{"formula": "Zr₃NbV₄Ge₄ (zirconium niobium vanadium germanide)", "sg": "I4mm", "xc": "PBEsol", "remark": "without LO-TO splitting", "top zone-centre optical mode [cm-1]": 317}